When the point defect Nb_Hf in baddeleyite-type HfO2 (total magnetization (μB): 0 for q = +1, 1 for q = 0) is calculated with HSE06 + one-dimensional multiphonon theory (remark: from an extrapolated curve; other routes probably dominate; such values missed their lab check badly, and real capture can be far faster), the electron capture cross section by direct multiphonon emission at 300 K for the defect in charge state +1 is 6.7e-16 cm², the electron capture cross section by direct multiphonon emission at 150 K for the defect in charge state +1 is 6.9e-16 cm², the electron capture cross section by direct multiphonon emission at 450 K for the defect in charge state +1 is 1e-15 cm², the direct multiphonon electron capture coefficient at 300 K for the defect in charge state +1 is 6.2e-09 cm³/s and the apparent activation energy for thermally activated electron capture, from σ_n(T) near 300 K, capture at charge +1 is 0.02 eV.
When the V_Si–V_Si pair in 4H-SiC (at the h site of Si and the k site of Si, spin moment 6 μB in charge state -2 and 5 μB in charge state -3, metastable in charge states -2 and -3) is calculated with HISS + one-dimensional multiphonon theory with HSE06 coupling (remark: the same atoms are lower as another defect; the pair isn't bound at some charges; from an extrapolated curve; such values missed their lab check badly, and real capture can be far faster), the electron capture cross section by direct multiphonon emission at 300 K for the defect in charge state -2 is 1.1e-19 cm².